Calculated properties

In2Ag3Ge2 (C2/m)
functional: DFT-LDA
remark: doubtful: it relaxed to a cell whose proportions differ from the given one's by over 8%
formation enthalpy: 0.13 eV per atom

Ge1 In2 O7 Si1 (Cm, no. 8)
functional: DFT (PBEsol)
lattice parameter along the a axis: 6.519 Å
b-axis length: 8.803 Å
lattice constant c: 4.870 Å
theoretical density: 5.364 g/cm^3
average distance from each atom to its closest neighbor: 1.773 Å
angle β between the conventional lattice vectors a and c: 101.5 deg

Ba2 Nb1 S6 Ti1 (P-3m1, no. 164)
functional: DFT-LDA
lattice parameter along the a axis: 6.669 Å
lattice constant c: 5.634 Å
theoretical density: 4.650 g/cm^3
average distance from each atom to its closest neighbor: 2.602 Å

As5 In6 P1 (Cm, no. 8)
functional: AM05
remark: doubtful: it includes the strain energy of another functional's geometry
formation enthalpy: -0.21 eV per atom